ZrTl (P4/nmm), on the lattice of ZrAg / GGA-PBEsol / DOS within ~0.2 eV of EF: 1.057 states/eV per atom / mean carrier speed at the Fermi energy: 3.110 10⁵ m/s